First-principles data

r2SCAN+rVV10 gives the band of the antisymmetric C-H stretch of CH2 bonded to C and N (mixed with the C-H stretch of CH3 bonded to N; one mode per cell) at the reacting site before the step N-Hf(NH2)(NEtMe)2* + NH3 → N-Hf(NH2)2(NEtMe)* + HNEtMe (earlier: Hf(NEtMe)4 binds at N-H and loses NEtMe as HNEtMe, then NH3 replaces the grafted group's NEtMe with NH2, releasing HNEtMe) on (0001) surface of β-Si3N4 bearing 6.0 NH2 and 6.0 NH per square nanometer (1.5 nm² cell) (remark: not checked against measurements) an IR intensity per cell with the field normal to the surface of 9.2 km/mol.
rev-vdW-DF2 predicts that the band of the bend of OH bonded to Si (mixed with the rock of CH3 bonded to N; antisymmetric N-C stretch of CH3 bonded to N; the higher in wavenumber of 2 such; one mode per cell) at the reacting site before the step O-H* + O-SiMe2(NMe2)* → (O)2SiMe2* + HNMe2 (earlier: SiMe2(NMe2)2 binds at O-H and loses NMe2 as HNMe2) on SiO2 (amorphous, surface OH: 4.1 nm⁻²) (1.5 nm² cell) (remark: not checked against measurements; one small patch, and a learned potential made the glass) has an IR intensity per cell with the field normal to the surface of 4.8 km/mol.
r2SCAN+rVV10 predicts that the band of the Hf-O stretch of OH bonded to two Hf (mixed with the bend of OH bonded to two Hf; the higher in wavenumber of 2 such; one mode per cell) at the reacting site after the step O-H* + HfCl4 → O-HfCl3* + HCl on hydroxylated m-HfO2(-111) with 2.3 terminal and 2.3 bridging OH groups per nm² (1.3 nm² cell) (remark: not checked against measurements; the product may have lower forms; less sure, as it couples to atoms that were held) has an IR intensity per cell with the field normal to the surface of 0.2 km/mol.
GGA-PBEsol gives the band of the symmetric Ga-Cl stretch of Cl bonded to Ga (mixed with the Si-Ga stretch of Ga bonded to two Cl and Si; motion of the slab's own bonds; one mode per cell) at the reacting site after the step GaCl3(g) → GaCl2* + Cl* (at two bonded surface atoms (bare Si and bare Si)) on otherwise H-passivated (110) surface of Si (1.3 nm² cell) (remark: not checked against measurements; the product may have lower forms; less sure, as it couples to atoms that were held; rough, from few k-points) an infrared intensity per cell, sum of the two in-plane polarizations of 52 km/mol.
r2SCAN+rVV10 gives the band of the Mo-F stretch of F bonded to Mo (one mode per cell) at the reacting site after the step O-H* + (O)2MoF4* → (O)3MoF3* + HF (earlier: MoF6 binds at O-H and loses F as HF, then the grafted group loses F as HF to another O-H) on hydroxylated α-Al2O3(0001) (15.3 bridging OH/nm²) (1.4 nm² cell) (remark: not checked against measurements; the product may have lower forms; less sure, as it couples to atoms that were held) an IR intensity per cell with the field normal to the surface of 97 km/mol.
GGA-PBEsol gives the band of the Ga-O stretch of OH bonded to Ga (the lower in wavenumber of 2 such; one mode per cell) at the reacting site before the step O-H* + Si(OEt)4 → O-Si(OEt)3* + EtOH on InGaZnO4 (amorphous, surface OH: 6.9 nm⁻²) (1.2 nm² cell) (remark: not checked against measurements; one small patch, and a learned potential made the glass) an IR intensity per cell with the field normal to the surface of 25 km/mol.
r2SCAN+rVV10 predicts that the band of the torsion of OH bonded to Zr (mixed with the bend of OH bonded to Hf and Zr; one mode per cell) at the reacting site after the step O-HfCl3* + H2O → O-HfCl2(OH)* + HCl (earlier: HfCl4 binds at O-H and loses Cl as HCl) on hydroxylated m-ZrO2(-111) surface at a bridging OH coverage of 4.5 nm⁻² (1.3 nm² cell) (remark: not checked against measurements; the product may have lower forms) has an IR intensity per cell with the field normal to the surface of 0.5 km/mol.
rev-vdW-DF2 predicts that the band of the bend of NH bonded to N and two Rh (the lower in wavenumber of 2 such; one mode per cell) at the reacting site after the step N2H4 → NHNH2* + H* (N2H4 dissociates at a bond to H) on uncovered (111) face of rhodium (1.0 nm² cell) (remark: not checked against measurements; the product may have lower forms) has an IR intensity per cell with the field normal to the surface of 0.0 km/mol.
GGA-PBEsol gives the band of the rock of CH3 bonded to N (the highest in wavenumber of 3 such; one mode per cell) at the reacting site after the step SiMe3* → SiMe2* + Me* (earlier: SiMe3(NMe2) dissociates at its bond to NMe2) on uncovered (111) face of iridium (1.0 nm² cell) (remark: not checked against measurements; the product may have lower forms) an IR intensity per cell with the field normal to the surface of 0.7 km/mol.
rev-vdW-DF2 gives the band of the rock of CH3 bonded to C (4 modes per cell) at the reacting site after the step ZnEt* → Zn* + Et* (earlier: ZnEt2 dissociates at its bond to Et) on uncovered (0001) face of ruthenium (1.0 nm² cell) (remark: not checked against measurements; the product may have lower forms) an IR intensity per cell with the field normal to the surface of 0.4 km/mol.
GGA-PBEsol predicts that the band of the rock of CH3 bonded to C (mixed with the C-C stretch of CH3 bonded to C; the 3rd highest in wavenumber of 8 such; 2 modes per cell) at the reacting site after the step SiH3(NiPr2) → SiH3* + NiPr2* on uncovered (110) face of molybdenum (1.1 nm² cell) (remark: not checked against measurements; the product may have lower forms) has an IR intensity per cell with the field normal to the surface of 0.1 km/mol.